First-principles data

AlRu$_{4}$Nb$_{2}$Ti (R-3m), point defect Hg$_\text{Al}$, 1 in 4 by r2SCAN+rVV10 => average DOS within approximately ±0.4 eV of the Fermi level 0.538 states/eV per atom
PtIr$_{3}$Zr$_{2}$Si$_{4}$ (C222) by HSE12s => average DOS within approximately ±0.4 eV of the Fermi level 0.279 states/eV per atom
AuTi$_{3}$N$_{2}$ (P6$_{3}$/mmc) by r2SCAN meta-GGA => average DOS within approximately ±0.4 eV of the Fermi level 0.543 states/eV per atom
Y$_{3}$LaSi$_{4}$ (Cm) by mBEEF => average DOS within approximately ±0.4 eV of the Fermi level 0.577 states/eV per atom
Ga$_{4}$Cu$_{4}$Ca$_{3}$ (I-43m) by r2SCAN+D4 => average DOS within approximately ±0.4 eV of the Fermi level 0.417 states/eV per atom
ordered LaSe$_{0.25}$S$_{0.75}$ (Pm-3m) by DFT (PBEsol) => average DOS within approximately ±0.4 eV of the Fermi level 0.511 states/eV per atom, modulus of rigidity (Hill average) 42.17 GPa, modulus of elasticity (Hill average) 108.8 GPa, max. Γ phonon freq. (computed cell) 250.6 1/cm, energy of mixing ΔE$_{mix}$ (reference states: LaS and LaSe, both in space group Fm-3m) 15.85 meV atom⁻¹, ν$_{H}$ 0.290
Pt6Cu5 (P1) by r2SCAN+rVV10 => average DOS within approximately ±0.4 eV of the Fermi level 0.705 states/eV per atom
AlNi$_{2}$Nb (P4/mmm), point defect Au$_\text{Ni}$, 5% Au by SG4 => average DOS within approximately ±0.4 eV of the Fermi level 0.698 states/eV per atom
MgY3Cu8 (Cm), Au substituting for Cu (site 3 of 4), 1 in 24 by HSE06 hybrid DFT => average DOS within approximately ±0.4 eV of the Fermi level 0.470 states/eV per atom
Ti$_{3}$Hf$_{4}$N$_{7}$ (R3m), point defect C$_\text{N}$ (site 5 of 7), 14.3% C by r2SCAN meta-GGA => average DOS within approximately ±0.4 eV of the Fermi level 0.323 states/eV per atom
Mo$_{4}$TaSi$_{3}$ (C2/c), neutral point defect V$_\text{Si}$ (next to 8 Mo and 2 Ta), 32-atom cell by DFT (PBEsol) => average DOS within approximately ±0.4 eV of the Fermi level 0.630 states/eV per atom
Mg$_{3}$Si$_{2}$ (P4/mbm) by AM05 => average DOS within approximately ±0.4 eV of the Fermi level 0.290 states/eV per atom